DFT results

With r2SCAN, we obtain for SrCaLa2Pt (P4/mmm) a theoretical density of 5.073 g/cc, an average distance from each atom to its closest neighbor of 3.132 Å, an a-axis lattice constant of 5.747 Å, a c of 5.952 Å and a ⟨d_NN⟩ (Pt site, 6-fold coordination) of 2.908 Å.
Calculations on NbRh2Al (Fm-3m) with r2SCAN yield a theoretical density of 9.068 g/cc, an average distance from each atom to its closest neighbor of 2.686 Å, an a-axis lattice constant of 6.202 Å and a ⟨d_NN⟩ (Rh site, 8-fold coordination) of 2.686 Å.